At the PBEsol level, the Sr2O5I(100) surface (C2, No. 5) (thickness t = 4.5 Å) shows a calculated Eg of 0.00 eV.

According to r2SCAN, the La2NiGa6(110) surface (Fm-3m, No. 225) (thickness t = 12.5 Å) has a ⟨dNN⟩ of 2.613 Å, a vertical distance between the film's topmost and bottommost nuclei of 11.91 Å and a minimum interatomic distance of 2.314 Å.